First-principles data

MnV₂Ge [Ama2] by DFT-r2SCAN -> mean Bader effective charge Q_B of V 0.62 e, mean Bader effective charge Q_B of Mn -0.06 e, mean Bader effective charge Q_B of Ge -1.18 e